Calculations on a C–H defect pair (C_N–H_i) in beta-silicon nitride (0 charge state, on the nitrogen site with 3 silicon neighbors between 1.73 and 1.74 Å) with DFT (r2SCAN) (remark: such values missed their lab check) yield an average change in nitrogen 1s binding energy from its perfect-crystal value for 2 atoms 2.6 Å from the defect center (initial-state approximation) of -0.09 eV, an average change in nitrogen 1s binding energy from its perfect-crystal value for 2 atoms 2.7 Å from the defect center (initial-state approximation) of -0.09 eV, an average change in nitrogen 1s binding energy from its perfect-crystal value for 2 atoms 3.0 Å from the defect center (initial-state approximation) of -0.05 eV, an average change in nitrogen 1s binding energy from its perfect-crystal value for 3 atoms 3.3 Å from the defect center (initial-state approximation) of 0.02 eV, a defect-induced change in the 1s binding energy of one nitrogen atom 3.5 Å from the center of the defect (initial-state model, relative to the perfect crystal) of 0.08 eV and an average change in nitrogen 1s binding energy from its perfect-crystal value for 2 atoms 3.9 Å from the defect center (initial-state approximation) of 0.09 eV.